Computed values

r2SCAN meta-GGA run on oxygen vacancy in TiN(001)/m-HfO2(010)/TiN(001) stack with 3.7 extra O atoms per nm², site in the monoclinic-phase HfO2 film with 3 Hf bonds, 4.7 Å from the electrode's outermost plane at interface 1, 9.4×10¹³ cm⁻² (remark: one site in one model) finished: Bader electrons gained by the electrode from the defect = 1.08, shortest Hf–Hf interatomic distance across the vacancy = 3.52 angstrom
DFT (PBEsol) run on C replacing O in the TiN(001) / a-Al2O3 / TiN(001) stack, interface #1, 2.1 Å from the electrode's outermost atomic layer, first shell of 3 Al and 1 Ti, 8.6×10¹³/cm² (remark: one site in one model) finished: Bader electrons gained by the electrode from the defect = -0.77, Bader charge of the C atom = -2.37 e
LAK run on oxygen vacancy in a stack of a-HfO2 between two TaN(001) electrodes, interface #1, 2.1 Å from the electrode's outermost atomic layer, first shell of 3 Hf and 1 Ta, 8.0×10¹³/cm² (remark: one site in one model) finished: Bader electrons gained by the electrode from the defect = 0.38
r2SCAN meta-GGA run on interstitial H in a stack of orthorhombic Hf0.5Zr0.5O2 between TiN(111) electrodes with 5.6 more O per nm², 8.1 Å from the electrode's outer plane at interface 1, in the orthorhombic Hf0.5Zr0.5O2, 6.3×10¹³ per cm² (remark: one site in one model) finished: Bader electrons gained by the electrode from the defect = -0.35, Bader charge of the H atom = -0.55 e, nearest-neighbor distance of the H atom, to Zr = 2 angstrom
LAK run on interstitial F in a stack of amorphous HfO2 and amorphous SiO2 between TiN(001) electrodes with 1.7 more O per nm², 1.8 Å from the electrode's outer plane at interface 1 (with the amorphous HfO2), 8.6×10¹³ per cm² (remark: one site in one model) finished: Bader electrons gained by the electrode from the defect = -0.58, Bader charge of the F atom = -0.79 e
LAK run on oxygen vacancy in an O-excess (6.2 nm⁻²) stack of amorphous Al2O3 between W(110) electrodes, interface #1, 1.3 Å from the electrode's outermost atomic layer, first shell of 1 Al and 3 W, 8.8×10¹³/cm² (remark: one site in one model; unstable Bader basins) finished: Bader electrons gained by the electrode from the defect = 1.24
r2SCAN meta-GGA run on F_O in a-HfO2 between platinum electrodes with (111) surfaces, interface #1, 2.7 Å from the electrode's outermost atomic layer, first shell of 2 Hf and 1 Pt, 9.9×10¹³/cm² (remark: one site in one model) finished: Bader electrons gained by the electrode from the defect = 0.44, nearest-neighbor distance of the F atom, to Hf = 2.08 angstrom, Bader charge of the F atom = -0.79 e
HSE06 hybrid DFT run on H in place of O in a stack of (001) monoclinic HfO2 between (001) Ti3AlC electrodes, interface #1, 1.6 Å from the electrode's outermost atomic layer, first shell of 2 Hf and 1 Ti, 7.5×10¹³/cm² (remark: one site in one model; run without spin) finished: Bader electrons gained by the electrode from the defect = -0.13, Bader charge of the H atom = -0.78 e
DFT (PBEsol) run on N on O's site in a stack of monoclinic ZrO2(010) between TiN(001) electrodes, 3.4 Å from the electrode's outer plane at interface 1, in the monoclinic ZrO2, at a site bonded to 1 Ti + 2 Zr, 9.2×10¹³ per cm² (remark: one site in one model; the defect moves or rebonds away from this site) finished: Bader electrons gained by the electrode from the defect = -0.30, Bader charge of the N atom = -1.59 e
HSE06 hybrid DFT run on Ta in place of Hf in a stack of (001) monoclinic HfO2 between (001) TaC electrodes, 3.3 Å from the electrode's outer plane at interface 1, in the monoclinic HfO2, at a site bonded to 1 C + 5 O, 7.5×10¹³ per cm² (remark: one site in one model; the defect moves or rebonds away from this site; includes another atom's leaving its site) finished: Bader electrons gained by the electrode from the defect = 0.71, Bader charge of the Ta atom = 2.69 e
HSE06 hybrid DFT run on oxygen vacancy in a metal-insulator-metal structure with amorphous Al2O3 and Ru(0001) electrodes, in a-Al2O3, 3.5 Å from the outermost atomic plane of the electrode at interface 1, coordinated by 3 Al, 10.5×10¹³ cm⁻² (remark: one site in one model; run without spin) finished: Bader electrons gained by the electrode from the defect = 1.16, shortest Al–Al interatomic distance across the vacancy = 3.11 angstrom
HSE06 hybrid DFT run on Cl on O's site in a stack of orthorhombic Hf0.5Zr0.5O2 between W(001) electrodes, 2.3 Å from the electrode's outer plane at interface 1, at a site bonded to 2 Hf + 1 W, 7.5×10¹³ per cm² (remark: one site in one model) finished: Bader electrons gained by the electrode from the defect = 0.30, Bader charge of the Cl atom = -0.78 e
DFT (PBEsol) run on substitutional La_Hf in a W(110)/m-HfO2(010)/W(110) stack with 5.6 excess O atoms per nm², 2.7 Å from the electrode surface plane at interface 1, coordinated by 6 O, 9.4×10¹³ cm⁻² (remark: one site in one model) finished: Bader electrons gained by the electrode from the defect = -0.32, Bader charge of the La atom = 1.94 e
r2SCAN meta-GGA run on F replacing O in the TiN(001) / a-Ta2O5 / TiN(001) stack, interface #1, 2.0 Å from the electrode's outermost atomic layer, first shell of 2 Ta and 1 Ti, 8.6×10¹³/cm² (remark: one site in one model; includes another atom's leaving its site) finished: Bader electrons gained by the electrode from the defect = 0.40, nearest-neighbor distance of the F atom, to Ta = 2.12 angstrom, Bader charge of the F atom = -0.80 e
DFT (PBEsol) run on interstitial O in a stack of monoclinic HfO2(010) between Mo(110) electrodes with 5.6 more O per nm², 1.5 Å from the outermost electrode layer at interface 2, areal density 9.4×10¹³ cm⁻² (remark: one site in one model) finished: Bader electrons gained by the electrode from the defect = -0.86, Bader charge of the O atom = -1.14 e
LAK run on H on O's site in a stack of amorphous Al2O3 between Mo(110) electrodes, 0.9 Å from the electrode's outer plane at interface 1, at a site bonded to 1 Al + 3 Mo, 8.9×10¹³ per cm² (remark: one site in one model; the defect moves or rebonds away from this site) finished: Bader electrons gained by the electrode from the defect = 0.35, Bader charge of the H atom = -0.58 e
DFT (PBEsol) run on interstitial N in a stack of amorphous SiO2 between Ru(0001) electrodes with 1.1 more O per nm², 1.0 Å from the outermost electrode layer at interface 1, areal density 10.5×10¹³ cm⁻² (remark: one site in one model) finished: Bader electrons gained by the electrode from the defect = -0.84, Bader charge of the N atom = -0.87 e
r2SCAN meta-GGA run on C_O substitution in the TiN(001)/amorphous SiO2/TiN(001) sandwich containing 1.7 extra O per nm², interface #1, 2.7 Å from the electrode's outermost atomic layer, first shell of 2 Si and 1 Ti, 8.6×10¹³/cm² (remark: one site in one model; the defect moves or rebonds away from this site; includes another atom's leaving its site) finished: Bader electrons gained by the electrode from the defect = -0.97, nearest-neighbor distance of the C atom, to Si = 1.74 angstrom, Bader charge of the C atom = -2.82 e